DFT results

With r2SCAN+rVV10, we obtain for the I4/mmm indium(001)/R-3m bismuth(01-12) interface, lattice match 4 a work of separation of 0.730 J/m², a shortest distance across of 3.15 Å and a contact potential of 0.0629 eV.
With r2SCAN+rVV10, we obtain for the Pa-3 magnesium ditelluride (100)/F-43m copper(I) iodide (110) interface a work of separation of 0.273 J/m², a shortest distance across of 2.53 Å and an interface dipole of -0.00766 eV.
Calculations on TiO2-terminated barium titanate (001) covered by titanium nitride (001) with r2SCAN+rVV10 (remark: this method failed a lab check: a work of adhesion's change between two substrates) yield a work of separation of 1.74 J/m², a work of adhesion (at most twice the metal's surface energy) of 1.74 J/m² and a contact angle of 91.4 degrees.
Calculations on the I4/m CsAgO(100)/Pn-3m cuprous oxide (111) interface with r2SCAN+rVV10 yield a work of separation of 0.836 J/m², a shortest distance across of 1.77 Å and an interface dipole of -2.26 eV.
With r2SCAN+rVV10, we obtain for bilayer CrCu2Se4 (remark: this method failed a lab check: work of separation) a work of separation of 0.355 J/m².
Calculations on Fm-3m Cs2SnCl6(111) on Fm-3m GeTe(111) with r2SCAN+rVV10 yield a work of separation of 0.189 J/m², a shortest distance across of 3.45 Å and an interface dipole of -0.350 eV.
With r2SCAN+rVV10, we obtain for C2/m CuAl(001) on P4/nmm BaHfN2(001) (remark: this method failed a lab check: work of separation) a work of separation of 1.43 J/m².
Calculations on P6/mmm YSi2(10-10) on Pnma SrRuO3(010) with r2SCAN+rVV10 yield a work of separation of 3.28 J/m², a shortest distance across of 1.73 Å and a contact potential of -0.263 eV.
With r2SCAN+rVV10, we obtain for the Fm-3m sodium oxide (111)/I4/mcm thallium indium diselenide (110) interface a work of separation of 0.362 J/m², a shortest distance across of 2.37 Å and an interface dipole of -1.62 eV.
Calculations on the R-3m bismuth(0001)/I4/mmm diplatinum silicide (112) interface with r2SCAN+rVV10 yield a work of separation of 1.16 J/m², a shortest distance across of 2.74 Å and a contact potential of -1.12 eV.
Calculations on the R-3m RbLaO2(0001)/Fm-3m zirconia(111) interface with r2SCAN+rVV10 yield a work of separation of 0.275 J/m², a shortest distance across of 3.30 Å and an interface dipole of -1.65 eV.
Calculations on the R-3m lithium cobalt oxide (10-14)/Pm-3m strontium titanate (100) interface with r2SCAN+rVV10 yield a work of separation of 2.48 J/m², a shortest distance across of 1.96 Å and an interface dipole of -0.0834 eV.
With r2SCAN+rVV10, we obtain for the Fm-3m aluminum(111)/I-42d silver gallium telluride (101) interface (remark: this method failed a lab check: work of separation) a work of separation of 0.887 J/m².
With r2SCAN+rVV10, we obtain for I4/mmm In(110) on R-3c Ni3C(11-23), fit 4 a work of separation of 2.65 J/m², a shortest distance across of 2.42 Å and a contact potential of -0.990 eV.
Calculations on the P4/nmm TaMoN(001)/Pmmn copper germanide (001) interface with r2SCAN+rVV10 yield a work of separation of 1.60 J/m², a shortest distance across of 2.20 Å and a contact potential of -1.95 eV.
Calculations on the Fm-3m silver(111)/Pnna GeAsSe(001) interface, lattice match 2 with r2SCAN+rVV10 (remark: this method failed a lab check: work of separation) yield a work of separation of 0.637 J/m².